DFT results

With r²SCAN, we obtain for wurtzite LiF [P63mc] a net magnetization of 0.00 μ_B/atom.
With r²SCAN, we obtain for MnNiSn [Cmcm] a net magnetization of 0.00 μ_B/atom.
With r2SCAN+U, we obtain for Fe$_3$In$_2$F$_{15}$ [P4/mmm] a net magnetization of 0.00 μ_B/atom.
Calculations on MnMo$_2$Cl$_6$ [P4$_2$/mmc] with r2SCAN+U yield a net magnetization of 0.00 μ_B/atom.
With r²SCAN, we obtain for Mg$_2$NiCo$_2$Se$_5$ [P$\bar{4}$m2] a net magnetization of 0.00 μ_B/atom.
With r²SCAN, we obtain for BaSr$_2$SiO$_5$ [I4/mcm] a net magnetization of 0.00 μ_B/atom.
Calculations on TiMn$_2$Be [Fm$\bar{3}$m] with r²SCAN yield a net magnetization of 0.96 μ_B/atom.
With r²SCAN, we obtain for K$_2$MnTe$_2$ [Ibam] a net magnetization of 0.00 μ_B/atom.